According to HSE, a (102) slab of BaFMnP (P4/nmm) (MnF termination above Ba, from the bulk band edges) has an electron affinity χ of 1.71 eV. According to r²SCAN, a (100) slab of cubic Al3Ti (TiAl termination above 2 Al) has a vacuum work function of 4.25 eV. At the r2SCAN+rVV10 level, the (110) surface of Rb4Fe2S5 (P-1) (ending in Rb over 2 Rb, from the bulk band edges) shows an electron affinity χ of 2.30 eV. According to CCSD(T) embedded in RPA+, interstitial Na diffusion in bixbyite O3Y2 (singly positive) (remark: this method missed its lab check) has a migration barrier in all three dimensions of 1.12 eV. At the PBE0 level, the Sr_Hf–Ta_Hf center in o-HfO2 (Pca2_1) (remark: the host may rearrange around Sr_Hf–Ta_Hf(+2); the host may rearrange around Sr_Hf–Ta_Hf(+1)) shows an E(2+/+) - E_VBM of 0.95 eV. According to HSE, interstitial H next to interstitial H in zinc-blende InP (F-43m) has a defect magnetic moment μ in the q = +2 state of 0 μB and a defect magnetic moment μ in the q = 0 state of 0 μB. According to HSE, As_Ge in BaGeO3 (P2_12_12_1) has an E(+/-) - E_VBM of 3.89 eV and an E_CBM - E(+/-) of 1.60 eV. According to r²SCAN, a (010) slab of Al3Ca2Si4 (Cmc2_1) (2 Si termination above Al) has a perpendicular relaxation of the outermost silicon atoms away from the slab's central plane of -0.20 Å. According to r2SCAN with HSE06 band edges, Si_B in beta-BH4K (in equilibrium with the host's decomposition products) has a defect formation energy E^f for a mid-gap Fermi level of 1.55 eV. At the r2SCAN with HSE06 band edges level, Si_B in takedaite (B2Ca3O6) shows a N_unpaired (q = +1) of 0.00, a N_unpaired (q = 0) of 1 and a N_unpaired (q = -1) of 0.00. At the r2SCAN+rVV10 level, the (111) surface of Rb2SbBr6 (Fm-3m) (ending in RbBr3 over Sb) shows a vacuum work function of 5.44 eV. At the r2SCAN with HSE06 band edges level, interstitial Si in 24R-SiC (R3m) (remark: further charges may be stable) shows a no-phonon line energy for electron trapping by the defect in charge state +4 of 1.31 eV, a dFC (electron capture, initial charge state +4) of 0.11 eV, a photoluminescence peak energy for radiative recombination of a conduction-band electron with the defect in charge state +4 of 1.20 eV and a free-to-bound emission linewidth at 300 K (electron capture in charge state +4) of 0.18 eV.